Calculated properties

Within r2SCAN, Ga4RhLa in Cmcm, no. 63 is found to have an optical reflectivity R at 450 nm of 58 %, an optical reflectivity R at 550 nm of 60 %, an optical reflectivity R at 633 nm of 64 % and an optical reflectivity R at 650 nm of 65 %.
ScSe in P63/mmc, no. 194 was studied in r2SCAN, where its optical reflectivity R at 450 nm equals 23 %, its optical reflectivity R at 550 nm equals 39 %, its optical reflectivity R at 633 nm equals 37 % and its optical reflectivity R at 650 nm equals 37 %.
Zn2Rh4FeHf in P4/mmm, no. 123 was studied in r2SCAN, where its optical reflectivity R at 450 nm equals 55 %, its optical reflectivity R at 550 nm equals 52 %, its optical reflectivity R at 633 nm equals 54 % and its optical reflectivity R at 650 nm equals 54 %.
PuRu3B2 in P6/mmm was studied in r2SCAN, where its optical reflectivity R at 450 nm equals 45 %, its optical reflectivity R at 550 nm equals 52 %, its optical reflectivity R at 633 nm equals 56 % and its optical reflectivity R at 650 nm equals 57 %.